An O atom (bonded to 2 In and 2 Zn; 3.27 Å from the defect) at an O vacancy holding one H (charge +1; as H on metal; the missing O was bonded to 3 In; nearest metals In at 2.0 Å, In at 2.2 Å, In at 2.3 Å, Ga at 3.2 Å and Zn at 3.6 Å) in amorphous InGaZnO4 of low density (4.75 g/cm³) was studied in DFT (r2SCAN) (remark: not checked against measurements; a learned potential made the glass; without the cell's charged background, about 0.2 eV higher per unit of positive charge; with the core hole its sign may differ), where its initial-state contribution to the O 1s binding energy shift from the average over O atoms in the defect-free film equals 0.02 eV and its defect-induced initial-state shift in the O 1s binding energy of the same atom equals 0.14 eV.